Relaxed structures from a DFT study of interstitial N at the threading mixed (a+c) dislocation in AlN (P63mc)

They can include metastable forms and reference structures, such as a clean host or a free molecule. Learned potentials proposed many of the starting structures, and made any amorphous part.

The defect in the dipole's cell (Al336N337, charge -1), relaxed in r2SCAN:
673
Lattice="18.421 -18.8895 1.8583 18.7425 18.8895 -2.6399 0 0 9.9566" pbc="T T T"
N 16.72 11.749 -1.465
N 22.902 11.656 -1.542
Al 27.489 7.23 -1.404
N 19.842 11.7 -1.419
Al 25.941 9.851 -1.265
N 21.581 14.377 -1.271
N 15.382 14.503 -1.295
Al 13.495 9.961 -1.153
N 18.512 14.421 -1.226
Al 24.436 7.206 -1.079
Al 26.069 4.573 -1.045
Al 15.11 7.216 -0.999
Al 22.878 9.872 -0.997
Al 24.468 12.519 -1.014
N 20.409 17.103 -0.963
Al 18.258 7.222 -0.884
Al 21.367 7.204 -0.91
Al 16.656 9.931 -0.939
Al 19.789 9.899 -0.888
Al 15.149 12.659 -0.912
N 17.332 17.165 -0.945
Al 27.889 2.017 -0.778
Al 16.832 4.524 -0.799
Al 19.955 4.523 -0.771
Al 23.035 4.52 -0.845
Al 18.309 12.604 -0.781
Al 21.414 12.571 -0.815
Al 31.4 1.244 -0.672
Al 24.84 1.848 -0.683
Al 34.501 0.996 -0.629
Al 18.676 1.825 -0.581
Al 21.762 1.821 -0.609
Al 17.006 15.341 -0.571
Al 20.096 15.288 -0.562
Al 29.588 -0.519 -0.542
Al 26.653 -0.812 -0.414
N 31.882 4.681 -0.285
Al 18.92 18.014 -0.259
Al 9.445 0.456 -0.071
Al 33.417 3.704 -0.082
Al 28.638 -3.493 0.002
N 7.098 4.413 -0.014
Al 6.559 0.779 0.058
Al 3.504 0.869 0.069
Al 13.18 -3.682 0.238
N 28.985 4.635 0.337
N 8.834 7.094 0.3
Al 30.333 -6.117 0.449
Al 5.434 3.538 0.391
N 10.401 9.905 0.446
N 10.38 4.271 0.482
N 27.442 7.245 0.477
N 8.726 -4.672 0.639
Al 8.625 3.438 0.603
N 25.902 9.878 0.62
Al 11.77 -6.378 0.714
Al 30.558 3.862 0.739
Al 7.196 6.208 0.7
N 11.967 7.121 0.651
N 7.178 -7.28 0.796
N 26.055 4.554 0.836
N 24.416 7.209 0.808
N 13.518 9.96 0.765
N 32.673 -1.561 0.94
Al 29.021 6.391 0.896
N 15.126 7.203 0.913
N 22.855 9.888 0.895
N 24.42 12.559 0.874
Al 10.258 -9.027 0.982
Al 10.279 -3.88 1.007
N 13.678 4.417 0.963
N 23.042 4.509 1.048
Al 10.366 6.131 1.042
N 18.269 7.216 1.02
N 21.366 7.203 0.986
Al 27.475 9 1.046
N 16.667 9.936 0.97
N 19.783 9.909 1.012
N 15.163 12.685 0.997
N 27.933 1.945 1.107
N 16.852 4.503 1.109
N 19.971 4.511 1.129
N 18.295 12.627 1.122
N 21.382 12.599 1.081
Al 8.749 -6.42 1.209
N 5.835 -4.579 1.173
Al 32.345 -3.377 1.154
N 31.418 1.384 1.228
N 24.861 1.824 1.215
Al 11.936 8.986 1.193
N 29.564 -0.552 1.336
N 34.507 1.045 1.277
N 12.501 1.616 1.329
N 15.603 1.768 1.313
N 18.695 1.806 1.321
N 21.781 1.805 1.292
Al 25.984 6.34 1.311
N 20.043 15.327 1.335
N 16.946 15.374 1.318
Al 27.627 3.736 1.392
Al 13.556 6.269 1.417
Al 24.411 8.982 1.375
Al 13.501 11.816 1.352
N 7.803 -1.972 1.502
N 20.511 -0.904 1.524
N 23.589 -0.897 1.5
N 26.653 -0.84 1.479
Al 12.159 3.447 1.539
Al 22.928 6.306 1.544
Al 15.072 9.041 1.46
Al 22.916 11.651 1.547
N 4.74 -1.836 1.611
N 11.32 -1.331 1.634
N 14.348 -0.992 1.636
N 17.431 -0.914 1.566
Al 34.288 -0.789 1.631
Al 24.614 3.631 1.636
Al 16.711 6.326 1.598
Al 19.836 6.317 1.635
Al 18.219 9.023 1.587
Al 21.333 8.992 1.558
Al 16.691 11.74 1.615
N 18.873 18.057 1.637
N 22.326 -14.389 1.714
N 19.211 -14.337 1.733
Al 7.394 -3.753 1.735
N 19.23 -3.611 1.749
N 22.32 -3.615 1.719
Al 15.319 3.591 1.717
Al 21.546 3.614 1.749
Al 19.832 11.692 1.661
Al 15.288 14.476 1.741
N 25.44 -3.589 1.764
Al 31.324 -0.525 1.763
N 9.417 0.486 1.792
Al 18.447 3.62 1.774
N 33.392 3.781 1.789
Al 18.465 14.402 1.843
Al 21.559 14.358 1.812
N 16.156 -14.269 1.894
N 20.931 -11.688 1.874
N 24.077 -11.74 1.929
N 22.542 -9.023 1.93
N 20.928 -6.317 1.87
N 24.049 -6.325 1.899
N 16.168 -3.632 1.864
N 28.642 -3.493 1.936
N 6.566 0.817 1.948
Al 23.365 0.918 1.926
Al 26.465 0.989 1.861
Al 29.563 1.343 1.896
Al 18.85 -17.973 1.957
N 17.835 -11.645 1.978
N 19.426 -8.993 1.959
N 25.686 -9.034 2.046
N 17.837 -6.307 1.961
Al 4.409 -3.645 1.989
Al 14.126 0.839 2.01
N 3.521 0.898 1.967
Al 17.193 0.903 1.989
Al 20.275 0.91 1.969
Al 33.035 1.999 2.039
N 16.342 -8.98 2.135
N 27.196 -6.272 2.065
N 13.153 -3.758 2.104
Al 28.278 -1.65 2.147
Al 17.296 17.127 2.131
Al 20.377 17.077 2.112
Al 20.735 -15.296 2.22
N 14.777 -6.342 2.188
Al 19.009 -1.8 2.204
Al 22.089 -1.799 2.17
Al 25.178 -1.765 2.169
Al 11.176 0.526 2.178
Al 17.668 -15.255 2.304
N 14.771 -11.607 2.255
Al 15.943 -1.821 2.283
Al 9.489 -1.48 2.334
Al 6.352 -1.018 2.284
Al 3.255 -0.923 2.344
N 5.454 3.571 2.298
Al 22.474 -12.618 2.426
N 30.389 -6.135 2.387
Al 20.8 -4.507 2.369
Al 23.909 -4.5 2.377
Al 12.899 -1.968 2.398
Al 19.374 -12.581 2.456
Al 20.98 -9.904 2.511
N 13.269 -8.976 2.455
Al 19.4 -7.2 2.523
Al 22.498 -7.213 2.486
Al 17.733 -4.505 2.452
Al 27.07 -4.424 2.484
N 8.637 3.438 2.493
N 30.423 3.713 2.509
Al 16.319 -12.538 2.649
Al 17.899 -9.881 2.622
Al 24.101 -9.931 2.551
Al 25.637 -7.199 2.586
N 11.719 -6.346 2.593
N 7.219 6.22 2.609
N 11.728 -11.602 2.676
Al 27.243 -9.947 2.744
Al 16.343 -7.204 2.695
Al 14.718 -4.552 2.656
Al 8.196 1.597 2.651
Al 5.116 1.743 2.66
Al 2.034 1.802 2.667
Al 28.798 -7.119 2.836
N 10.152 -3.665 2.777
Al 31.964 4.605 2.823
N 28.961 6.356 2.777
Al 14.842 -9.858 2.886
N 10.208 -9.001 2.863
Al 30.334 -4.301 2.95
N 27.428 8.975 2.93
Al 13.298 -7.213 3.016
N 32.149 -3.453 3.026
Al 7.099 4.375 3.049
N 10.42 6.126 2.964
Al 13.3 -12.486 3.051
N 8.694 -6.366 3.088
Al 11.709 -4.559 3.109
N 11.976 8.965 3.109
N 25.931 6.31 3.197
Al 11.79 -9.861 3.273
N 27.527 3.669 3.257
N 13.586 6.249 3.328
N 24.375 8.966 3.264
N 13.555 11.82 3.268
N 12.144 3.453 3.433
N 22.888 6.283 3.439
Al 8.804 7.087 3.36
N 15.097 9.033 3.369
N 22.903 11.656 3.437
Al 10.267 -7.254 3.457
N 34.235 -0.766 3.518
N 24.548 3.595 3.528
Al 29.1 4.606 3.458
N 16.71 6.309 3.503
N 19.814 6.3 3.535
N 18.221 9.021 3.49
N 21.316 8.985 3.454
Al 10.369 9.912 3.508
N 16.714 11.762 3.523
N 7.294 -3.667 3.6
N 31.292 -0.546 3.637
N 15.299 3.567 3.623
N 21.498 3.584 3.648
Al 10.424 4.304 3.567
Al 27.491 7.228 3.575
N 19.842 11.701 3.559
N 18.414 3.594 3.678
Al 11.95 7.139 3.712
Al 25.942 9.85 3.713
N 18.537 14.428 3.745
N 21.589 14.378 3.705
N 15.474 14.559 3.65
Al 8.845 -4.63 3.757
N 23.311 0.883 3.828
N 26.408 0.957 3.762
N 29.517 1.297 3.784
Al 13.499 9.972 3.82
N 18.863 -17.942 3.858
Al 7.225 -7.263 3.894
N 4.342 -3.598 3.88
N 14.099 0.803 3.905
N 17.156 0.868 3.888
N 20.229 0.877 3.869
N 33.019 2.04 3.918
Al 26.069 4.574 3.932
Al 24.436 7.206 3.899
N 28.204 -1.677 4.045
Al 32.633 -1.661 4.027
Al 13.655 4.463 4.024
Al 15.11 7.22 3.977
Al 16.652 9.94 4.04
Al 22.878 9.872 3.981
Al 24.469 12.519 3.964
N 20.416 17.107 4.014
N 17.347 17.183 4.037
N 20.75 -15.269 4.122
N 18.963 -1.834 4.102
N 22.041 -1.832 4.071
N 25.127 -1.799 4.071
N 11.158 0.555 4.053
Al 23.033 4.521 4.133
Al 18.257 7.225 4.094
Al 21.367 7.205 4.068
Al 19.788 9.901 4.09
Al 15.145 12.721 4.061
N 17.672 -15.223 4.199
N 15.899 -1.862 4.179
N 9.432 -1.378 4.235
N 6.296 -0.964 4.186
N 3.202 -0.876 4.243
Al 27.883 2.017 4.197
Al 16.832 4.525 4.179
Al 19.954 4.524 4.207
Al 18.311 12.613 4.193
Al 21.415 12.573 4.162
N 22.482 -12.598 4.328
Al 5.845 -4.6 4.271
N 17.685 -4.535 4.345
N 20.756 -4.532 4.267
N 23.857 -4.529 4.279
N 12.879 -2.024 4.276
Al 34.486 0.981 4.346
Al 31.386 1.237 4.3
Al 24.833 1.852 4.294
N 19.371 -12.562 4.352
N 20.97 -9.899 4.41
N 19.369 -7.212 4.418
N 22.479 -7.226 4.389
N 26.977 -4.468 4.383
Al 29.557 -0.521 4.444
Al 12.503 1.684 4.399
Al 15.587 1.8 4.388
Al 18.674 1.825 4.397
Al 21.758 1.822 4.37
Al 20.111 15.291 4.416
Al 17.051 15.353 4.412
N 16.302 -12.514 4.535
N 17.875 -9.874 4.514
N 24.104 -9.932 4.457
N 25.631 -7.221 4.496
N 14.654 -4.589 4.539
N 8.146 1.658 4.542
Al 17.374 -17.035 4.585
N 16.297 -7.218 4.584
Al 7.749 -2.045 4.601
Al 17.415 -0.89 4.644
Al 20.49 -0.886 4.603
Al 23.564 -0.877 4.582
Al 26.622 -0.795 4.563
N 1.991 1.845 4.566
N 5.075 1.789 4.559
N 27.261 -9.97 4.658
Al 4.706 -1.867 4.689
Al 11.291 -1.211 4.729
Al 14.335 -0.949 4.712
N 31.873 4.667 4.689
Al 18.933 18.022 4.721
Al 19.246 -14.373 4.816
Al 22.346 -14.418 4.788
N 14.801 -9.864 4.772
N 28.812 -7.171 4.753
N 29.99 -4.411 4.781
Al 19.215 -3.595 4.829
Al 22.291 -3.6 4.795
Al 25.378 -3.573 4.837
N 13.255 -12.501 4.928
N 13.24 -7.241 4.899
Al 20.922 -6.306 4.947
Al 16.167 -3.606 4.95
Al 9.444 0.456 4.907
Al 33.413 3.696 4.894
Al 16.213 -14.313 4.987
Al 24.072 -11.75 4.998
Al 20.945 -11.701 4.952
Al 19.437 -8.992 5.04
Al 22.538 -9.02 5.004
Al 17.843 -6.296 5.045
Al 24.032 -6.311 4.972
N 11.624 -4.639 4.976
Al 28.415 -3.432 5.014
Al 6.557 0.779 5.036
Al 3.5 0.868 5.047
N 7.096 4.411 4.964
Al 17.87 -11.662 5.064
Al 25.668 -9.032 5.113
Al 27.181 -6.256 5.129
N 11.743 -9.883 5.154
Al 16.369 -8.98 5.224
Al 13.179 -3.682 5.216
N 10.209 -7.285 5.336
Al 14.799 -6.323 5.283
N 29 4.619 5.32
N 8.83 7.087 5.277
Al 14.826 -11.633 5.35
Al 5.432 3.537 5.369
N 10.387 9.884 5.424
Al 13.312 -8.991 5.55
N 10.38 4.269 5.46
N 27.446 7.24 5.454
Al 30.371 -6.106 5.57
N 8.728 -4.672 5.617
Al 8.623 3.436 5.581
N 11.967 7.115 5.63
N 25.904 9.875 5.598
Al 11.77 -6.378 5.693
Al 30.569 3.821 5.734
Al 7.193 6.204 5.678
N 13.532 9.937 5.738
Al 11.789 -11.633 5.776
N 7.179 -7.281 5.775
N 26.056 4.554 5.813
N 24.417 7.208 5.786
N 30.96 -4.114 5.9
N 32.722 -1.486 5.924
N 13.678 4.415 5.942
Al 29.025 6.381 5.872
N 15.13 7.197 5.891
N 16.668 9.933 5.949
N 22.856 9.887 5.873
N 24.422 12.558 5.851
Al 10.259 -9.028 5.961
Al 10.28 -3.88 5.985
N 23.042 4.509 6.026
Al 10.365 6.128 6.019
N 18.27 7.215 5.998
N 21.367 7.203 5.964
Al 27.477 8.996 6.024
N 19.785 9.907 5.99
N 15.166 12.701 5.973
N 27.928 1.944 6.084
N 16.853 4.501 6.087
N 19.971 4.51 6.107
N 18.303 12.628 6.098
N 21.386 12.598 6.059
Al 8.75 -6.421 6.187
N 5.838 -4.579 6.151
N 31.396 1.425 6.193
N 24.856 1.828 6.193
Al 11.937 8.981 6.164
Al 32.506 -3.304 6.273
N 29.555 -0.545 6.318
N 34.512 1.074 6.252
N 12.501 1.615 6.307
N 15.603 1.768 6.291
N 18.695 1.806 6.299
N 21.779 1.806 6.27
Al 25.986 6.34 6.289
Al 13.517 11.78 6.336
N 20.063 15.328 6.315
N 17.004 15.377 6.318
Al 27.628 3.734 6.368
Al 13.557 6.267 6.395
Al 15.077 9.031 6.439
Al 24.412 8.981 6.353
N 17.33 -16.995 6.48
N 7.804 -1.972 6.48
N 17.429 -0.914 6.545
N 20.507 -0.904 6.503
N 23.58 -0.896 6.48
N 26.632 -0.82 6.455
Al 12.159 3.446 6.517
Al 22.928 6.306 6.523
Al 21.334 8.991 6.536
Al 22.918 11.65 6.525
N 4.742 -1.835 6.589
N 11.32 -1.332 6.612
N 14.348 -0.992 6.614
Al 34.316 -0.752 6.623
Al 24.613 3.633 6.615
Al 16.713 6.323 6.576
Al 19.837 6.317 6.613
Al 18.221 9.021 6.564
Al 16.695 11.74 6.579
Al 19.836 11.689 6.637
N 18.892 18.064 6.618
N 22.324 -14.39 6.692
N 19.207 -14.34 6.711
Al 7.396 -3.753 6.712
N 19.225 -3.612 6.728
N 22.305 -3.617 6.698
N 25.396 -3.595 6.742
Al 31.324 -0.524 6.734
Al 15.319 3.59 6.695
Al 21.545 3.614 6.727
N 20.924 -6.319 6.848
N 16.166 -3.632 6.842
N 9.417 0.486 6.77
Al 26.457 0.998 6.844
Al 18.447 3.619 6.752
N 33.387 3.792 6.767
Al 18.498 14.397 6.828
Al 21.57 14.356 6.792
Al 15.364 14.481 6.752
Al 18.842 -17.977 6.934
N 16.152 -14.274 6.872
N 20.929 -11.69 6.852
N 24.075 -11.742 6.907
N 19.424 -8.994 6.937
N 22.539 -9.026 6.908
N 17.835 -6.309 6.939
N 24.04 -6.327 6.878
N 28.449 -3.431 6.871
N 6.567 0.818 6.926
N 3.522 0.9 6.945
Al 20.274 0.91 6.947
Al 23.363 0.919 6.906
Al 29.553 1.337 6.879
N 17.833 -11.648 6.956
N 25.681 -9.039 7.024
N 27.186 -6.276 7.043
Al 4.414 -3.645 6.967
Al 14.126 0.839 6.988
Al 17.192 0.903 6.967
Al 33.031 2.011 7.02
N 16.34 -8.982 7.113
N 13.152 -3.759 7.083
Al 25.173 -1.767 7.146
Al 28.252 -1.634 7.141
Al 17.321 17.135 7.11
Al 20.389 17.077 7.093
Al 20.733 -15.298 7.197
N 14.768 -11.612 7.234
N 14.776 -6.343 7.166
Al 19.007 -1.8 7.183
Al 22.085 -1.8 7.15
Al 11.177 0.526 7.156
Al 17.663 -15.261 7.281
Al 20.792 -4.508 7.348
Al 15.942 -1.822 7.261
Al 9.489 -1.481 7.313
Al 6.354 -1.017 7.262
Al 3.26 -0.922 7.322
N 5.455 3.572 7.276
Al 19.372 -12.584 7.434
Al 22.472 -12.619 7.404
N 13.268 -8.978 7.433
Al 17.731 -4.506 7.43
Al 23.891 -4.503 7.36
Al 12.898 -1.969 7.376
Al 20.978 -9.906 7.489
Al 24.098 -9.934 7.529
Al 19.397 -7.202 7.501
Al 22.493 -7.217 7.464
N 30.369 -6.267 7.475
Al 27.038 -4.421 7.484
N 8.636 3.438 7.471
N 30.424 3.727 7.509
Al 16.317 -12.542 7.628
Al 17.898 -9.883 7.6
Al 25.63 -7.202 7.556
N 11.719 -6.347 7.571
Al 14.717 -4.553 7.634
Al 8.196 1.597 7.63
Al 5.117 1.744 7.639
Al 2.037 1.805 7.646
N 7.219 6.221 7.587
N 11.729 -11.606 7.654
Al 27.236 -9.958 7.721
Al 16.342 -7.206 7.673
N 10.209 -9.002 7.841
Al 28.771 -7.153 7.833
Al 30.509 -4.315 7.784
N 10.153 -3.665 7.755
Al 31.964 4.618 7.805
N 28.958 6.361 7.753
Al 14.84 -9.861 7.864
N 10.419 6.126 7.942
N 27.427 8.977 7.908
Al 13.296 -12.498 8.027
Al 13.298 -7.215 7.994
Al 7.1 4.376 8.027
N 8.695 -6.367 8.066
Al 11.709 -4.56 8.087
N 32.382 -3.334 8.123
N 11.973 8.964 8.084
N 27.526 3.667 8.234
N 25.931 6.31 8.176
N 24.375 8.966 8.242
Al 11.791 -9.864 8.251
N 13.586 6.248 8.306
Al 8.803 7.087 8.34
N 13.559 11.795 8.25
Al 10.268 -7.256 8.435
N 12.144 3.452 8.411
Al 29.091 4.616 8.433
N 22.889 6.282 8.418
N 15.097 9.027 8.352
N 21.317 8.984 8.432
N 34.278 -0.729 8.511
N 24.549 3.593 8.508
Al 10.424 4.304 8.546
N 16.711 6.307 8.482
N 19.815 6.299 8.514
N 18.224 9.017 8.468
Al 10.368 9.906 8.49
N 7.297 -3.667 8.578
N 31.325 -0.523 8.605
N 15.299 3.566 8.602
N 21.499 3.583 8.627
Al 8.846 -4.631 8.735
N 26.418 0.952 8.747
N 18.415 3.593 8.656
Al 11.949 7.138 8.689
N 18.865 -17.935 8.836
N 20.232 0.876 8.848
N 23.316 0.882 8.807
N 29.528 1.304 8.769
Al 7.226 -7.265 8.872
N 4.349 -3.598 8.858
N 14.1 0.803 8.884
N 17.157 0.868 8.867
N 33.028 2.054 8.901
N 28.247 -1.685 9.042
Al 32.684 -1.64 8.98
N 11.159 0.554 9.031
Al 13.655 4.463 9.003
N 20.751 -15.267 9.1
N 18.967 -1.833 9.081
N 22.05 -1.832 9.051
N 25.147 -1.8 9.05
N 17.673 -15.216 9.176
Al 5.85 -4.602 9.249
N 20.765 -4.531 9.248
N 15.901 -1.861 9.157
N 9.434 -1.379 9.214
N 6.299 -0.963 9.164
N 3.21 -0.875 9.221
N 19.372 -12.56 9.33
N 22.483 -12.597 9.306
N 17.688 -4.534 9.323
N 23.885 -4.524 9.267
N 12.88 -2.024 9.255
N 20.97 -9.897 9.389
N 24.104 -9.931 9.436
N 19.37 -7.21 9.397
N 22.481 -7.224 9.368
N 27.059 -4.458 9.404
Al 12.503 1.684 9.377
Al 15.588 1.8 9.366
N 16.302 -12.511 9.514
N 17.876 -9.873 9.492
N 25.63 -7.218 9.471
N 14.655 -4.588 9.518
N 8.147 1.659 9.52
N 1.996 1.848 9.545
N 5.078 1.79 9.538
Al 17.379 -17.024 9.565
N 27.26 -9.969 9.638
N 16.298 -7.217 9.562
Al 7.751 -2.045 9.579
Al 17.417 -0.89 9.622
Al 20.495 -0.887 9.581
Al 23.577 -0.88 9.558
N 14.802 -9.861 9.75
N 28.787 -7.17 9.746
N 30.309 -4.328 9.737
Al 4.712 -1.868 9.668
Al 11.292 -1.211 9.708
Al 14.337 -0.949 9.69
Al 19.248 -14.369 9.794
Al 22.346 -14.417 9.767
Al 19.22 -3.594 9.807
Al 22.306 -3.599 9.774
Al 25.427 -3.569 9.817
N 13.255 -12.494 9.905
Al 20.946 -11.7 9.931
N 13.24 -7.239 9.878
Al 20.923 -6.305 9.926
Al 16.169 -3.606 9.928
Al 16.213 -14.309 9.965
Al 17.871 -11.66 10.042
Al 24.072 -11.749 9.977
Al 19.438 -8.991 10.019
Al 22.538 -9.019 9.983
Al 17.844 -6.295 10.023
Al 24.034 -6.31 9.95
N 11.624 -4.638 9.955
N 11.743 -9.881 10.133
Al 25.667 -9.03 10.092
Al 27.169 -6.255 10.113
Al 16.37 -8.978 10.202
Al 14.826 -11.629 10.327
N 10.209 -7.284 10.314
Al 14.799 -6.323 10.261
Al 13.312 -8.989 10.528
Al 11.788 -11.63 10.753
N 17.342 -16.984 11.462
